* monoclinic HfO2 (space group P21/c), Ba on Hf's site next to Ta on Hf's site, charge 0, spin 1/2, about C1 symmetry: PBEsol on HSE06 geometries (remark: this charge is never the stable one) sum of Ba atomic spin populations 0.03 electrons, sum of Hf atomic spin populations -0.01 electrons, sum of O atomic spin populations 0.99 electrons, sum of Ta atomic spin populations 0.00 electrons